- elementary step CH<sub>2</sub>CHCH<sub>2</sub>* → CH<sub>2</sub>CHCH* + H* at the Al/Ir-terminated (110) surface of IrAl: harmonic transition-state theory on r2SCAN+rVV10//rev-vdW-DF2 (remark: the same calculation in rev-vdW-DF2 missed its lab check on barriers) log10(k<sub>1</sub>/s⁻¹), forward step, T = 200 °C 5.1, log10(k<sub>1</sub>/s⁻¹), forward step, T = 300 °C 6.5, log10(k<sub>1</sub>/s⁻¹), forward step, T = 400 °C 7.5, log10 of the backward rate constant in site⁻¹ s⁻¹ at 300 °C and unit coverages 6.7
- gaseous VH, name: vanadium monohydride: ωB97M-V//ωB97X-D3(BJ) cation relaxation energy (E<sub>relaxed</sub> − E<sub>neutral</sub> geometry) -0.03 eV, E(anion//anion) − E(anion//neutral) -0.01 eV
- (111) surface of silicon with every outermost atom terminated by a single hydrogen atom, etch step (*Si)3Si• + HBr(g) → (*Si)3SiBr + H(g) (the dangling bond taking Br from HBr), 1.15 nm² cell: transition-state theory on HSE06-D3(BJ)//r2SCAN+rVV10 with a CCSD(T) cluster correction (remark: this method missed its lab check on barriers; semilocal DFT tends to lower or remove radicals' barriers) log₁₀[r(1 Torr, 25 °C)/s⁻¹] for reaction from the gas phase (r per free site) -2.6, log₁₀[r(1 Torr, 250 °C)/s⁻¹] for reaction from the gas phase (r per free site) 0.2, log₁₀[r(1 Torr, 600 °C)/s⁻¹] for reaction from the gas phase (r per free site) 1.9, log base 10 of the per-second reaction rate constant of the adsorbed species at 25 °C 4.9, log base 10 of the per-second reaction rate constant of the adsorbed species at 250 °C 8.7
- 2-atom W cluster on W(110), with half a layer of O in threefold hollows (2×1), lowest form found, including any reaction with the surface: DFT (PBEsol) (remark: the same calculation in r2SCAN+rVV10 missed its lab check; it reacts with the surface, and a lower structure may well be missing) E<sub>b</sub> = [n E<sub>adatom</sub>/slab − E<sub>cluster</sub>/slab − (n − 1) E<sub>slab</sub>]/n 0.86 eV, formation energy per metal atom (reference: bulk metal) 1.61 eV, E<sub>b</sub> = (E<sub>slab</sub> + n E<sub>atom</sub> − E<sub>cluster</sub>/slab)/n 7.53 eV
- CaIn in Pm-3m, r2SCAN structure: r2SCAN + Boltzmann transport with a constant relaxation time (remark: this method missed its lab check on Hall coefficients for a constant mean free path; the lattice has imaginary phonons at 295 K in one or more functionals; the mean Hall coefficient's sign depends on the scattering that is assumed) ordinary R<sub>H</sub> at 295 K (low-field limit, negative if electron-like) -0.304 ×10⁻¹⁰ m³/C
- 4H-silicon carbide, P<sub>C</sub>–O<sub>i</sub>, 4H polytype, charge -1, Cs symmetry, further mode above the host's phonon bands: the 2nd highest of 2, largest on a C with 4 Si as neighbours: DFT (r2SCAN) (remark: the structure may be metastable in r2SCAN) harm. freq. 982 cm^-1
- isolated neutral Kr–Cs atom pair, lowest electronic state found, relative to the separate atoms: scalar-relativistic MP2 (remark: not checked against measurements) potential energy of interaction with the atoms 2.6 Å apart 1.842 eV, potential energy of interaction with the atoms 2.8 Å apart 0.964 eV, potential energy of interaction with the atoms 3 Å apart 0.500 eV, potential energy of interaction with the atoms 3.25 Å apart 0.222 eV, potential energy of interaction with the atoms 3.5 Å apart 0.103 eV, potential energy of interaction with the atoms 3.75 Å apart 0.053 eV
- aqueous cleavage of the Si-As bond of Si(OH)3-AsH2 (a cluster model of arsenic-doped silicon) by HF, 3 further explicit waters, etchant at 1 mol/L, associative path: r2SCAN-D4/SMD//B3LYP-D4 (remark: this method missed its lab check) Gibbs free energy of association of the separated reactants into the reactant complex at 25 °C 14.8 kJ/mol, activation free energy from the separated reactants to the first transition state (Si–F bond formation) at 25 °C 53.9 kJ/mol, G(first intermediate, adduct) − G(separated reactants) at 25 °C 31.4 kJ/mol, G<sub>rel</sub>(TS2) at 25 °C (Si–As bond rupture, isolated reactants = 0) 49.7 kJ/mol, ΔG of the second intermediate vs. separated reactants (bond broken, new group bound to the center, 25 °C) 26.5 kJ/mol, Gibbs free energy of the product complex relative to the separated reactants at 25 °C -85.5 kJ/mol